DFT results

Within r2SCAN on PBEsol geometries, randomly distributed Al vacancies in Al₃Ta (space group I4/mmm) (6.2 point defects per 100 sites of the D0₂₂ lattice, corresponding to 8% of the aluminum sites) is found to have an approx. Ta share of PDOS(EF) of 91 % and an approx. Al share of PDOS(EF) of 9 %. the reaction ring-C6* → chain-C6* on Al/Sc-terminated Al3Sc(111) (chain-C6: a chain of bare carbon atoms, ring-C6: a ring of bare carbon atoms) was studied in optB88-vdW//rev-vdW-DF2 (remark: the same calculation in rev-vdW-DF2 missed its lab check), where its forward barrier Ea,fwd, referenced to the adsorbed reactant equals 1.42 eV. Within LAK on r2SCAN geometries, an O atom (bonded to 4 Zn; 3.49 Å from the defect) at an O vacancy (charge 0; the missing O was bonded to 2 In and 2 Zn; nearest metals Zn at 2.1 Å, In at 2.3 Å, Zn at 2.3 Å, In at 2.5 Å and Zn at 2.9 Å) in a-InGaZnO (In:Ga:Zn = 5:1:6) (remark: such values missed their lab check; a learned potential made the glass; it may ionize in a larger cell) is found to have a ¹⁷O quadrupolar coupling constant C_Q of -3.29 MHz. Within r2SCAN with HSE06 band edges, Gd(C) in 4H-SiC (site 2a, first shell 4 × Si at 1.89 Å on average, in the dopant's best-case growth limit, with Gd at -1.19 eV and C at 0 eV versus their elemental reference phases) (remark: not converged with the cell's size; the guest's 4f shell is frozen; not checked against measurements) is found to have a defect formation energy of the +2 charge state for EF at the valence band edge of 7.60 eV, a defect formation energy of the +1 charge state for EF at the valence band edge of 9.67 eV, a defect formation energy of the 0 charge state for EF at the valence band edge of 12.25 eV, a defect formation energy of the -1 charge state for EF at the valence band edge of 14.87 eV and a formation energy for EF in the middle of the band gap of 10.74 eV. Within HSE06 on r2SCAN geometries, a Ga atom (bonded to 4 O; 2.64 Å from the defect) at an O vacancy (charge +2; the missing O was bonded to 2 In and 1 Ga; nearest metals In at 2.4 Å, Ga at 2.6 Å, Ga at 2.8 Å, In at 3.0 Å and Ga at 3.2 Å) in amorphous In-Ga-Zn oxide (In:Ga:Zn = 1:2:1) (remark: such values missed their lab check; a learned potential made the glass) is found to have a ⁷¹Ga quadrupole coupling constant (C_Q) of 21.3 MHz. Within r2SCAN ΔSCF on r2SCAN+rVV10 geometries, a surface Cl atom (bonded to Ga of the adsorbate; 2.6 Å above the adsorbate-free surface's top heavy atom) beside reacted GaMe3 (split into C2H6ClGa (with Cl from the slab, with no bond to the surface) and CH3 (on Si)) on Cl-terminated Si(100)-(2×1) (one Cl per dimer atom) (0.85 nm⁻² coverage) (remark: its lab check passed, but had no case like this; other products may be lower) is found to have a Cl 2p3/2 core ionization energy (relative to the vacuum level of the surface with no adsorbate, calibrated using one experimental peak) of 203.82 eV. Within scalar-relativistic r2SCAN, an isolated system of one neutral silicon atom and one neutral bromine atom (lowest-lying state found, unrestricted orbitals) is found to have a ⟨S^2⟩ at 1.1 Å separation of 0.77, a ⟨S^2⟩ at 1.2 Å separation of 0.76, a ⟨S^2⟩ at 1.3 Å separation of 0.76, a ⟨S^2⟩ at 1.4 Å separation of 0.76, a ⟨S^2⟩ at 1.5 Å separation of 0.76 and a ⟨S^2⟩ at 1.6 Å separation of 0.76. the gas-phase oxidative addition Rh(C2H4)(acac) + Si2H6 → Rh(C2H4)(SiH3)2(acac) (acac: acetylacetonate) was studied in PBE0-D3(BJ)//ωB97X-D3(BJ) (remark: the same calculation in ωB97M-V missed its lab check on activation energies), where its singlet TS enthalpy relative to isolated reactants (T = 298 K) equals -108.8 kJ/mol. Ga-doped tetragonal (P42/nmc) Hf₀.₅Zr₀.₅O₂ with Ga on 6.25% of cation sites and compensating vacancies on 1.56% of O sites (no applied stress, one SQS realization with cell contents Hf₁₅Zr₁₅Ga₂O₆₃) was studied in HSE06 hybrid DFT (remark: not checked against measurements; the tetragonal cell is distorted, and is tetragonal only on average), where its minimum pseudocubic lattice parameter equals 5.062 Å, its intermediate axis length of the pseudocubic unit cell equals 5.068 Å and its largest pseudocubic lattice parameter equals 5.189 Å. skutterudite LaRu₄Sb₁₂ (crystal structure from r2SCAN) was studied in HSE06 + Boltzmann transport with a constant mean free path (remark: not checked against measurements), where its transverse orbital magnetoresistance Δρ/ρ at Bλ = 100 T nm (averaged over three axes) equals 2.1 %, its transverse orbital magnetoresistance Δρ/ρ at Bλ = 1000 T nm (averaged over three axes) equals 74 %, its orbital contribution to the longitudinal magnetoresistance at Bλ = 100 T nm, averaged over x, y and z equals 1.3 % and its orbital contribution to the longitudinal magnetoresistance at Bλ = 1000 T nm, averaged over x, y and z equals 29 %. MgAl₂ (space group I4₁/amd) ((001)-oriented single crystal, current in the (001) plane at 90° to [100], completely diffuse boundary scattering at the surfaces) was studied in r2SCAN + a Boltzmann size-effect model (remark: not checked against measurements; its bulk resistivity comes from a calculation that missed its lab check), where its ρ_film (5 nm, 295 K) equals 10.7 micro-ohm cm, its ρ_film (10 nm, 295 K) equals 8.36 micro-ohm cm and its ρ_film (20 nm, 295 K) equals 6.94 micro-ohm cm. Within PBE0-D3(BJ)/SMD//B3LYP-D4 with no outer waters, the ligand substitution reaction [Fe(H₂O)₆]³⁺ + CH₄N₂S → [Fe(CH₄N₂S)(H₂O)₅]³⁺ + H₂O in water (ligand, in any protonation state: thiourea) (remark: the same calculation in ωB97M-V/SMD missed its lab check; the method's mean absolute error on like measurements is 8.8 log units) is found to have a log stability constant (log₁₀ K) at 25 °C of 4.6. Ni-doped tetragonal (P42/nmc) HfO₂ with Ni on 6.25% of cation sites and compensating vacancies on 3.12% of O sites (no applied stress, one SQS realization with cell contents Hf₃₀Ni₂O₆₂) was studied in r2SCAN meta-GGA (remark: not checked against measurements; the tetragonal cell is distorted, and is tetragonal only on average), where its average ion-clamped dielectric constant ε∞ equals 4.69. Within r2SCAN+rVV10//rev-vdW-DF2, the reaction cyclo[CCH(O)CHCHCHCH]* + O* → cyclo[CCCH(O)CHCHCH]* + OH* on Rh(211) (remark: the same calculation in rev-vdW-DF2 missed its lab check; the slab's lower magnetic state isn't used) is found to have an E_act vs. separately adsorbed reactants of 1.25 eV. Within r2SCAN+rVV10, an isolated AlN(0001) slab of 2 cation planes built from the P6_3mc wurtzite phase (2×2 cell, with 3 × (OH⁻ added on the positive face and H⁺ added on the negative face) per 33 Å² cell, faces named by its polarization as cut) (remark: not checked against measurements; the film left that phase as it relaxed, and what it became depends on the search; the phase may yet survive in DFT) is found to have a slab energy in excess of the bulk crystal and free H₂O at 0 K, divided by the total area of both surfaces of -0.164 J m⁻² and a total energy referenced to the bulk P63mc wurtzite crystal and isolated H₂O molecules (T = 0 K) of -85.1 meV per cation. the step AlCl(ad) + H(ad) → HCl(ad) + Al(ad) on the W (110) facet was studied in r2SCAN+rVV10//rev-vdW-DF2 (remark: this method puts whole depositions too far uphill), where its reaction energy at infinite separation of the adsorbed species equals 2.44 eV.